First-principles data

Compound; Space group; System; Method; Remark; Base-10 logarithm of the permeability in atoms per meter per second at 100 °C; Base-10 logarithm of the permeability in atoms per meter per second at 400 °C; Base-10 logarithm of the permeability in atoms per meter per second at 800 °C
Ti; P63/mmc; He migration by the interstitial mechanism, in the fastest direction, along [001], under 1 bar of He, as if the solution stayed dilute and no compound formed; RPBE + harmonic transition-state theory on rescaled r2SCAN geometries and vibrations; not checked against measurements; -27.7; -7.6; 1.7
MoSi2; I4/mmm, #139; P_{i} diffusion, on the way P takes a site of Si and pushes that atom out, in the fastest direction, along [001], under 1 bar of P2, as if the solution stayed dilute and no compound formed; RPBE + harmonic transition-state theory on rescaled r2SCAN geometries and vibrations; not checked against measurements; -62.6; -26.5; -9.7
Ni2Al3; P-3m1, #164; N_{i} diffusion, in the fastest direction, within the (001) plane, under 1 bar each of NH3 and H2, as if the solution stayed dilute and no compound formed; r2SCAN + harmonic transition-state theory; "not checked against measurements; the lowest interstitial has a host atom off its site, which may take a high barrier to reach; in the undisturbed crystal it would dissolve less, bind to vacancies more strongly and perhaps move faster; the barrier within one plane is at rougher settings; one hop wasn't confirmed by a DFT saddle, so a barrier may be higher; reaching this path from the most stable site may cost more"; -4.4; 7.9; 13.7
AuAl2; Fm-3m, #225; S_{i} diffusion, at rest S takes a site of Au and pushes that atom out, under 1 bar each of H2S and H2, as if the solution stayed dilute and no compound formed; r2SCAN+rVV10 + harmonic transition-state theory on rescaled r2SCAN geometries and vibrations; "not checked against measurements; the lowest interstitial has a host atom off its site, which may take a high barrier to reach; in the undisturbed crystal it would dissolve less, bind to vacancies more strongly and perhaps move faster"; -13.0; 2.2; 9.4
Pd2Si; P-62m, #189; Cl_{i} diffusion, on the way Cl takes a site of Pd and pushes that atom out, in the fastest direction, nearly isotropic, under 1 bar each of HCl and H2, as if the solution stayed dilute and no compound formed; r2SCAN + harmonic transition-state theory; "not checked against measurements; the whole cell distorts at a saddle, so it may depend much on the cell's size; the small cell strains the saddle, raising its energy; the barrier within one plane is at rougher settings; one hop wasn't confirmed by a DFT saddle, so a barrier may be higher; a lower path may have been missed"; -53.6; -22.1; -7.1
MoN; Pnma; He migration by the interstitial mechanism, in the fastest direction, along [010], under 1 bar of He, as if the solution stayed dilute and no compound formed; r2SCAN + harmonic transition-state theory; "not checked against measurements; the defect's cell may have distorted, which slightly raises its energy"; -55.6; -23.9; -9.2
Pd; Fm-3m, #225; He_{i} diffusion, under 1 bar of He, as if the solution stayed dilute and no compound formed; r2SCAN + harmonic transition-state theory; "not checked against measurements; run without spin, though r2SCAN would give the crystal moments; rough, as the barrier is comparable to kT"; -35.1; -12.2; -1.6
Ni3Si; Pm-3m, #221; Cl_{i} diffusion, under 1 bar of Cl2, as if the solution stayed dilute and no compound formed; PBEsol + harmonic transition-state theory on rescaled r2SCAN geometries and vibrations; "not checked against measurements; the small cell strains the interstitial, raising its energy; the small cell strains the saddle, raising its energy; reaching this path from the most stable site may cost more"; -68.4; -30.0; -12.2
RhAl; Pm-3m, #221; He_{i} diffusion, under 1 bar of He, as if the solution stayed dilute and no compound formed; r2SCAN+rVV10 + harmonic transition-state theory on rescaled r2SCAN geometries and vibrations; not checked against measurements; -65.2; -28.4; -11.4
Pt; Fm-3m, #225; S_{i} diffusion, under 1 bar each of H2S and H2, as if the solution stayed dilute and no compound formed; RPBE + harmonic transition-state theory on rescaled r2SCAN geometries and vibrations; "not checked against measurements; run without spin, though r2SCAN would give the crystal moments; the small cell strains the interstitial, raising its energy; the small cell strains the saddle, raising its energy"; -28.3; -6.9; 3.1
Ti2AlC; P63/mmc, #194; P_{i} diffusion, in the fastest direction, within the (001) plane, under 1 bar each of PH3 and H2, as if the solution stayed dilute and no compound formed; r2SCAN+rVV10 + harmonic transition-state theory on rescaled r2SCAN geometries and vibrations; "not checked against measurements; beyond the dilute limit, so only a formal value"; 27.5; 25.6; 24.9
NbAl3; I4/mmm, #139; He_{i} diffusion, in the fastest direction, within the (001) plane, under 1 bar of He, as if the solution stayed dilute and no compound formed; r2SCAN+rVV10 + harmonic transition-state theory on rescaled r2SCAN geometries and vibrations; "not checked against measurements; one hop wasn't confirmed by a DFT saddle, so a barrier may be higher"; -48.2; -19.4; -6.0